Computed values

beta-moly disilicide in P6_222, Ar interstitial defect by DD-RSH-CAM (remark: this charge state isn't settled) => distance from the Ar atom to its nearest neighbour, Mo (charge +2) 2.21 Å, distance from the Ar atom to its nearest neighbour, Si (charge 0) 2.25 Å, distance from the Ar atom to its nearest neighbour, Si (charge -2) 2.32 Å